At the DFT (r2SCAN) level, orthorhombic ScAlSi (Cmcm, #63) shows a density of 3.22 g/cm³, a formation energy with respect to competing phases of 11 meV per atom, an E_coh per atom of 4.71 eV/atom and an electronic DOS g(EF) of 0.30 per eV per atom.
According to r²SCAN+rVV10, orthorhombic Sr₂CoO₃Cl (Pmmn, #59) has a density of 4.93 g/cm³, a formation energy with respect to competing phases of 10 meV per atom and an E_coh per atom of 5.16 eV/atom.
At the r²SCAN+rVV10 level, orthorhombic LiEuBi (Pnma, #62) shows a formation energy of -1.0 eV/atom.
At the DFT-PBEsol level, β-tin Ge shows a formation energy of 0.2 eV/atom.
According to DFT (r2SCAN), orthorhombic AgSrI (Pnma, #62) has a formation energy of -0.9 eV/atom.
At the r²SCAN+rVV10 level, trigonal Ta₂CN₂ (P3̄m1, #164) shows a density of 10.74 g/cm³, a formation energy with respect to competing phases of 338 meV per atom and an E_coh per atom of 7.60 eV/atom.
At the r²SCAN+rVV10 level, TlAu3S2 (R-3m) shows a density of 8.68 g/cm³ and a formation energy with respect to competing phases of 60 meV per atom.
According to DFT (r2SCAN), trigonal MgCoNi (P3m1, #156) has a net spin moment of 0.7 μB/atom.
At the DFT (r2SCAN) level, Cs2TlRuF6 (Fm-3m) shows a density of 5.69 g/cm³, a formation energy with respect to competing phases of 17 meV per atom and an E_coh per atom of 3.91 eV/atom.
At the DFT-PBE level, rhombohedral NaBa₂ReO₆ (R3̄, #148) shows a formation energy of -2.3 eV/atom.
According to hybrid DFT (HSE06), rhombohedral Y₂CdSeS₃ (R3̄m, #166) has a calculated band gap of 1.8 eV.
According to DFT (r2SCAN), RaBa3Nb2O9 (P321) has a net spin moment of 0.0 μB/atom.